| formula | symmetry | case | theory | remark | electron affinity [eV] | experimental value |
|---|---|---|---|---|---|---|
| In2V2O7(110) surface | C2/m | 10.3-Å-thick slab | hybrid DFT (HSE06) | - | 4.84 | - |
| GaAlNSb(010) surface | Cc | 3.7-Å-thick slab | MS1 | - | 3.53 | - |
| Cd4ZnTe5(100) surface | I-4 | 5.1-Å-thick slab | DFT (r2SCAN) | - | 3.65 | - |
| BiInSe3(010) surface | Pnma | 8.2-Å-thick slab | BLYP | - | 3.96 | - |
| B-Ta2O5(001) surface | C2/c | 13.4-Å-thick slab | HSEsol | - | 5.37 | Ta2O5 (phase not stated): electron affinity = 3.3 eV |
| HfTi2VO8 | - | (001) slab, film thickness ~10 Å, plane indexed on the ordered lattice | hybrid DFT (HSE06) | doubtful | 5.54 | - |
| Ba2V2O7(110) surface | C2/m | 12.3-Å-thick slab | DFT (r2SCAN) | - | 2.17 | - |
| RbHS | P21/m | (010) surface, 5.0 Å film | HSE12s | - | 1.50 | - |
| Y2SnTe4(001) surface | C2/m | 13.5-Å-thick slab | DFT (PBEsol) | - | 4.49 | - |
| CsLiSeO4(110) surface | F-43m | 11.5-Å-thick slab | hybrid DFT (HSE06) | - | 1.60 | - |
| CaThI6 | C2/m | sheet, 3 layers | r2SCAN+D3(BJ) | - | 3.58 | - |
| Cu2SnCl6 | - | gold on the copper site in a sheet, sublattice concentration 1/8 | DFT (PBEsol) | - | 5.24 | - |